[r²SCAN] an extra Sn atom in amorphous SiBCN with 8% H, charge +4, Fermi level at mid-gap, mean over cells' lowest sites (remark: not checked against measurements; the glass is a bond-switching model; the guest binds to a flaw of the glass in some cells; the glass settled further in some cells): E_sol (ref. bulk Sn) = 5.20 eV, insertion energy relative to an isolated Sn atom = 2.07 eV
[HSE06 ΔSCF on r2SCAN geometries] bixbyite In2O3 in Ia-3, #206, Mo_In-O_i complex, charge +1, on the In site with 6 O at 2.13 to 2.23 Å, atom: O with 1 Mo at 1.80 Å, 2 In at 2.22 to 2.35 Å and 1 O at 2.32 Å, part of the defect (remark: such values missed their lab check): O 1s XPS chemical shift relative to the defect-free host = 0.61 eV
[DD-RSH-CAM] Al3GaP4 in P-43m, #215, Au_Al, chemically ordered alloy (remark: spin-orbit coupling matters here, and is left out; less sure for a partly filled d or f shell): charge-state transition level (+1/0) referenced to the VBM = 0.35 eV, charge-state transition level (+1/0) under the CBM = 2.11 eV, charge-state transition level (0/-1) referenced to the VBM = 1.03 eV, charge-state transition level (0/-1) under the CBM = 1.43 eV, charge-state transition level (-1/-2) referenced to the VBM = 1.48 eV, charge-state transition level (-1/-2) under the CBM = 0.99 eV
[r2SCAN+rVV10//rev-vdW-DF2] cyclo[CH(SiH3)CHCHCHCH]/Mo5Si3(110) adsorption system (Si-terminated surface) (remark: the same calculation in rev-vdW-DF2 missed its lab check on binding energies; some starts fell apart, so it may be short-lived): Gibbs free energy change on adsorption (harmonic) at 200 °C and 10 Pa = -0.49 eV, Gibbs free energy change on adsorption (harmonic) at 300 °C and 10 Pa = -0.17 eV, Gibbs free energy change on adsorption (harmonic) at 400 °C and 10 Pa = 0.14 eV
[PBEsol ΔSCF on r2SCAN+rVV10 geometries] α-cristobalite SiO2(101) with 4.9 single silanols per nm², surface O atom (bonded to H and Si, and to Hf of the adsorbate; level with the adsorbate-free surface's top heavy atom) beside the adsorbed product of the step O-Hf(NEt2)3* + H2S → O-Hf(NEt2)2(SH)* + HNEt2 (earlier: Hf(NEt2)4 binds at O-H and loses NEt2 as HNEt2), coverage 0.61 per nm² (remark: its lab check passed, but had no case like this; the product may have lower forms): binding energy E_b of the oxygen 1s level with respect to the vacuum level of the surface without adsorbates (calibrated to one measured line) = 538.74 eV, O 1s core-level shift with respect to the substrate line = 0.79 eV
[r²SCAN] amorphous InGaZnO4, In atom (with a share of the trapped electrons; neighbours O at 2.14, 2.18 and 2.33 Å; nearest metal Zn at 2.70 Å; 1.86 Å from the defect) at an O vacancy holding one H (charge -1; as H on metal; the missing O was bonded to 1 In, 1 Ga and 1 Zn; nearest metals Zn at 1.7 Å, In at 1.9 Å, Ga at 2.3 Å, Ga at 2.6 Å and Ga at 3.1 Å) (remark: not checked against measurements; a learned potential made the glass; it may ionize in a larger cell; metals trap two of the electrons, and in HSE06 such forms are almost never as stable as charge +1; without the cell's charged background, about 0.2 eV higher per unit of positive charge; with the core hole its sign may differ): In 1s binding energy shift in the initial-state approximation, relative to the In mean in the pristine film = -0.23 eV, initial-state contribution to the In 1s binding energy shift, referenced to the same atom with no defect present = 0.03 eV
[PBE0-D3(BJ)//ωB97X-D3(BJ)] the gas-phase dissociative electron attachment e⁻ + MgCp(NHtBu) → MgCp⁻ + NHtBu (remark: not checked against measurements): thermodynamic energy threshold E_thr at 0 K = 2.21 eV
[rev-vdW-DF2 with HSE06 band edges] tetragonal PbTiO3 in P4mm, Ir on Ti's site, with the pure elements as reservoirs (remark: not checked against measurements): midgap formation energy = 8.22 eV, defect charge state q (E_F at midgap) = -1 e
[r2SCAN+rVV10] wurtzite AlN with In on 8.33% of the cation sites and La on 8.33% of the cation sites, stress-free, one quasi-random Al40In4La4N48 cell, lowest unconstrained path found for polarization reversal in 48 formula units (remark: not checked against measurements): energy barrier for polarization reversal = 69.6 meV per formula unit
[GGA-PBEsol] tetragonal (P42/nmc) ZrO2:Na with Na at a cation-site fraction of 6.25% and compensating V_O at an O-site fraction of 4.69%, fully relaxed, single Zr30Na2O61 SQS (remark: not checked against measurements): tr(ε_∞)/3 = 5.35
[r2SCAN+rVV10] monoclinic HfO2(001) after amination, bearing bridging NH2 at 3.8 nm⁻² and bridging OH at 3.8 nm⁻², band of the O-H stretch of hydrogen-bonded OH bonded to two Hf (3 modes per cell) at the reacting site before the step N-H* + MoO2Cl2 → N-MoO2Cl* + HCl, 1.1 nm² surface cell (remark: such values missed their lab check in r2SCAN+rVV10): harmonic vibrational frequency of the band's lowest mode = 3069 cm^-1, highest harmonic normal-mode frequency within the band = 3082 cm^-1
[HSE] Si-site vacancy close to the SiO2/4H-SiC interface, model 3 with SiO2 on both polar faces, in 4H-SiC, 3.2 Å from interface 1 on the Si face (0001) facing SiO2, bonded to 4 C (remark: one site in one model; the defect moves or rebonds away from this site; this method missed its lab check): thermodynamic charge-state transition energy (+2/+1) measured from the valence band top of 4H-SiC = 1.12 eV, depth of the +2/+1 charge transition level below the conduction band edge of 4H-SiC = 2.01 eV, thermodynamic transition level ε(+2/+1) relative to the valence band maximum of amorphous SiO2 = 3.60 eV, trap depth below the conduction band of amorphous SiO2, +2/+1 transition = 3.87 eV
[LAK on r2SCAN geometries] amorphous GaZnO_x (Ga/Zn = 1/2), O atom (bonded to 1 Ga and 2 Zn; 1.84 Å from the defect) at interstitial H (charge +1; as a hydroxyl; nearest metals Zn at 2.4 Å, Zn at 2.4 Å, Zn at 2.4 Å, Ga at 2.6 Å and Zn at 2.8 Å) (remark: such values missed their lab check; a learned potential made the glass; includes a lasting rearrangement of the glass; the sign means little, as η is near 1): ¹⁷O quadrupole coupling constant (C_Q) = -2.09 MHz
[r2SCAN+rVV10] CoCp(CO)2 adsorbed on hydroxylated β-Ga2O3(010), with 5.8 terminal OH and 5.8 bridging OH per nm², associative (non-dissociative) adsorption at 0.73 nm⁻²: E_def(surface) = 0.10 eV, E_def(adsorbate) = 0.01 eV, interaction energy between the distorted adsorbate and distorted surface = -0.96 eV, nonlocal dispersion component of E_ads = -0.51 eV
[HSE06 at r2SCAN's lattice] cubic BN, N_i, charge 0, D2 but nearly D2d symmetry: length of the defect's N-N bond = 1.262 Å
[PBEsol on r2SCAN geometries] Na at an Ti site in a-Ru50Ti50, arithmetic mean over sites (remark: not checked against measurements; a learned potential made the glass; some hops don't start from their lowest state; only 1 site gave a value; sites were chosen for an easy hop of the host's atom): dopant–vacancy pair binding energy, adjacent Ti vacancy, positive if attractive = 0.02 eV